HSE06 on r2SCAN geometries run on amorphous Ga2O3, Ga atom (bonded to 4 O; 3.78 Å from the defect) at an O vacancy (charge 0; the missing O was bonded to 3 Ga; nearest metals Ga at 1.6 Å, Ga at 1.6 Å, Ga at 3.0 Å, Ga at 3.1 Å and Ga at 3.8 Å) (remark: such values missed their lab check; a learned potential made the glass) finished: ⁷¹Ga C_Q = -14.9 MHz
HSE06 on r2SCAN geometries run on a-InGaZnO₄ (cooling rate 270 K/ps), Ga atom (bonded to 4 O; 2.93 Å from the defect) at interstitial H (charge -1; as H on metal; nearest metals Zn at 1.7 Å, In at 1.9 Å, Ga at 2.9 Å, In at 3.1 Å and Ga at 3.5 Å) (remark: such values missed their lab check; a learned potential made the glass; usually not the lowest form at this charge; includes a lasting rearrangement of the glass) finished: ⁷¹Ga C_Q = 17.7 MHz
r2SCAN run on amorphous In-Ga-Zn oxide (In:Ga:Zn = 1:3:2), Ga atom (bonded to 4 O; 3.40 Å from the defect) at an O vacancy (charge +2; the missing O was bonded to 1 In, 1 Ga and 1 Zn; nearest metals Zn at 2.4 Å, In at 2.5 Å, Ga at 2.8 Å, Zn at 3.1 Å and Zn at 3.3 Å) (remark: such values missed their lab check; a learned potential made the glass; the sign means little, as η is near 1) finished: ⁷¹Ga C_Q = 23.1 MHz, asymmetry ηQ of the quadrupole coupling tensor = 0.96
r2SCAN with semicore states run on amorphous In-Ga-Zn-O (In:Ga:Zn = 1:3:6), Ga atom (bonded to 4 O at 1.86 to 1.88 Å), pristine, quenched model 4 (remark: such values missed their lab check; a learned potential made the glass) finished: ⁷¹Ga C_Q = -9.0 MHz
HSE06 on r2SCAN geometries run on amorphous In-Ga-Zn-O (In:Ga:Zn = 3:2:1), Ga atom (bonded to 4 O; to 5 O without the defect; 2.41 Å from the defect) at an O vacancy (charge 0; the missing O was bonded to 2 In and 2 Ga; nearest metals In at 2.1 Å, In at 2.1 Å, Ga at 2.1 Å, Ga at 2.4 Å and In at 3.5 Å) (remark: such values missed their lab check; a learned potential made the glass) finished: ⁷¹Ga C_Q = 28.6 MHz
r2SCAN with semicore states run on amorphous In-Ga-Zn-O (In:Ga:Zn = 1:1:2), Ga atom (bonded to 4 O at 1.84 to 1.88 Å), pristine, quenched model 6 (remark: such values missed their lab check; a learned potential made the glass; the sign means little, as η is near 1) finished: ⁷¹Ga C_Q = 12.2 MHz
r2SCAN run on amorphous ternary oxide containing indium and gallium in a mole ratio of 1 to 1, Ga atom (bonded to 4 O at 1.81 to 1.88 Å), pristine, quenched model 1 (remark: such values missed their lab check; a learned potential made the glass) finished: ⁷¹Ga C_Q = 14.6 MHz, asymmetry ηQ of the quadrupole coupling tensor = 0.61
r2SCAN with semicore states run on amorphous ternary oxide containing indium and gallium in a mole ratio of 1 to 5, Ga atom (bonded to 5 O at 1.84 to 2.28 Å), pristine, quenched model 2 (remark: such values missed their lab check; a learned potential made the glass) finished: ⁷¹Ga C_Q = 20.1 MHz
HSE06 on r2SCAN geometries run on amorphous In-Ga-Zn-O (In:Ga:Zn = 1:2:1), Ga atom (bonded to 4 O; 3.47 Å from the defect) at interstitial H (charge +1; as a hydroxyl; nearest metals Ga at 2.4 Å, Zn at 2.7 Å, In at 2.7 Å, Ga at 2.8 Å and In at 3.0 Å) (remark: such values missed their lab check; a learned potential made the glass) finished: ⁷¹Ga C_Q = 11.6 MHz
HSE06 on r2SCAN geometries run on amorphous ternary oxide containing gallium and zinc in a mole ratio of 2 to 1, Ga atom (bonded to 4 O; 3.64 Å from the defect) at interstitial H (charge -1; as a hydroxyl; nearest metals Ga at 2.5 Å, Ga at 2.5 Å, Zn at 2.6 Å, Zn at 2.7 Å and Ga at 3.1 Å) (remark: such values missed their lab check; a learned potential made the glass; metals trap two of the electrons, and in HSE06 such forms are almost never as stable as charge +1; includes a lasting rearrangement of the glass) finished: ⁷¹Ga C_Q = -19.7 MHz
r2SCAN run on amorphous ternary oxide containing indium and gallium in a mole ratio of 1 to 2, Ga atom (bonded to 4 O; to 5 O without the defect; 3.63 Å from the defect) at interstitial H (charge +1; as a hydroxyl; nearest metals Ga at 2.5 Å, Ga at 2.6 Å, In at 2.7 Å, Ga at 2.7 Å and In at 2.9 Å) (remark: such values missed their lab check; a learned potential made the glass; includes a lasting rearrangement of the glass) finished: ⁷¹Ga C_Q = -9.7 MHz, asymmetry ηQ of the quadrupole coupling tensor = 0.25
LAK on r2SCAN geometries run on amorphous In-Ga-Zn-O (In:Ga:Zn = 1:1:4), Ga atom (bonded to 4 O; 3.41 Å from the defect) at interstitial H (charge -1; as a hydroxyl; nearest metals Ga at 2.5 Å, Zn at 2.7 Å, In at 2.8 Å, Ga at 3.4 Å and Zn at 3.6 Å) (remark: such values missed their lab check; a learned potential made the glass; metals trap two of the electrons, and in HSE06 such forms are almost never as stable as charge +1; includes a lasting rearrangement of the glass) finished: ⁷¹Ga C_Q = 16.1 MHz
HSE06 on r2SCAN geometries run on amorphous ternary oxide containing gallium and zinc in a mole ratio of 5 to 1, Ga atom (bonded to 5 O at 1.86 to 2.07 Å), pristine, quenched model 2 (remark: such values missed their lab check; a learned potential made the glass) finished: ⁷¹Ga C_Q = -17.9 MHz
r2SCAN run on amorphous In-Ga-Zn-O (In:Ga:Zn = 1:4:1), Ga atom (bonded to 4 O; 3.70 Å from the defect) at an O vacancy (charge 0; the missing O was bonded to 3 Ga; nearest metals Ga at 1.5 Å, Ga at 1.7 Å, Ga at 2.3 Å, Ga at 3.1 Å and Zn at 3.1 Å) (remark: such values missed their lab check; a learned potential made the glass; the sign means little, as η is near 1) finished: ⁷¹Ga C_Q = -27.5 MHz, asymmetry ηQ of the quadrupole coupling tensor = 0.92
r2SCAN run on amorphous In-Ga-Zn-O (In:Ga:Zn = 3:1:1), Ga atom (bonded to 5 O; 3.62 Å from the defect) at an O vacancy (charge +2; the missing O was bonded to 3 In; nearest metals In at 2.6 Å, In at 2.6 Å, In at 2.7 Å, In at 3.1 Å and In at 3.5 Å) (remark: such values missed their lab check; a learned potential made the glass) finished: ⁷¹Ga C_Q = -5.9 MHz, asymmetry ηQ of the quadrupole coupling tensor = 0.87
LAK on r2SCAN geometries run on amorphous In-Ga-Zn-O (In:Ga:Zn = 5:1:6), Ga atom (bonded to 5 O; 3.75 Å from the defect) at an O vacancy holding two H (charge 0; as two H on metals; the missing O was bonded to 1 In and 3 Zn; nearest metals Zn at 1.9 Å, Zn at 1.9 Å, In at 2.1 Å, Zn at 2.2 Å and In at 3.6 Å) (remark: such values missed their lab check; a learned potential made the glass) finished: ⁷¹Ga C_Q = -22.3 MHz
LAK on r2SCAN geometries run on amorphous In-Ga-Zn-O (In:Ga:Zn = 4:1:1), Ga atom (bonded to 6 O at 1.94 to 2.15 Å), pristine, quenched model 4 (remark: such values missed their lab check; a learned potential made the glass) finished: ⁷¹Ga C_Q = 13.9 MHz
HSE06 on r2SCAN geometries run on amorphous In-Ga-Zn-O (In:Ga:Zn = 10:1:1), Ga atom (bonded to 4 O; 3.20 Å from the defect) at interstitial H (charge +1; as a hydroxyl; nearest metals In at 2.6 Å, In at 2.6 Å, In at 3.0 Å, In at 3.1 Å and In at 3.2 Å) (remark: such values missed their lab check; a learned potential made the glass; includes a lasting rearrangement of the glass; the sign means little, as η is near 1) finished: ⁷¹Ga C_Q = -15.9 MHz
r2SCAN run on amorphous ternary oxide containing indium and gallium in a mole ratio of 3 to 1, Ga atom (bonded to 4 O; 3.31 Å from the defect) at interstitial H (charge +1; as a hydroxyl; nearest metals In at 2.8 Å, Ga at 2.9 Å, In at 2.9 Å, In at 3.1 Å and In at 3.1 Å) (remark: such values missed their lab check; a learned potential made the glass; includes a lasting rearrangement of the glass) finished: ⁷¹Ga C_Q = -10.8 MHz, asymmetry ηQ of the quadrupole coupling tensor = 0.80
HSE06 on r2SCAN geometries run on amorphous ternary oxide containing gallium and zinc in a mole ratio of 1 to 1, Ga atom (bonded to 4 O at 1.83 to 1.88 Å), pristine, quenched model 2 (remark: such values missed their lab check; a learned potential made the glass) finished: ⁷¹Ga C_Q = 14.3 MHz
r2SCAN run on amorphous In-Ga-Zn oxide (In:Ga:Zn = 3:1:2), Ga atom (with a share of the trapped electrons; neighbours O at 1.85, 1.88 and 1.90 Å; nearest metal In at 2.55 Å; 1.7 Å from the defect) at an O vacancy (charge 0; the missing O was bonded to 1 In, 1 Ga and 2 Zn; nearest metals Ga at 1.7 Å, In at 1.9 Å, Zn at 2.4 Å, Zn at 2.9 Å and Zn at 2.9 Å) (remark: such values missed their lab check; a learned potential made the glass; includes a lasting rearrangement of the glass) finished: ⁷¹Ga C_Q = -15.1 MHz, asymmetry ηQ of the quadrupole coupling tensor = 0.75
HSE06 on r2SCAN geometries run on amorphous In-Ga-Zn-O (In:Ga:Zn = 2:1:3), Ga atom (bonded to 4 O; 3.66 Å from the defect) at an O vacancy holding two H (charge +2; as one H on metal and a hydroxyl; the missing O was bonded to 1 In and 3 Zn; nearest metals Zn at 1.7 Å, Zn at 2.2 Å, Zn at 2.2 Å, In at 2.5 Å and Zn at 3.0 Å) (remark: such values missed their lab check; a learned potential made the glass; the sign means little, as η is near 1) finished: ⁷¹Ga C_Q = -8.4 MHz
HSE06 on r2SCAN geometries run on amorphous In-Ga-Zn oxide (In:Ga:Zn = 2:2:1), Ga atom (bonded to 4 O; 2.29 Å from the defect) at interstitial H (charge +1; as a hydroxyl; nearest metals Ga at 2.3 Å, Ga at 2.3 Å, Zn at 2.4 Å, Zn at 2.5 Å and In at 2.6 Å) (remark: such values missed their lab check; a learned potential made the glass; includes a lasting rearrangement of the glass) finished: ⁷¹Ga C_Q = 25.4 MHz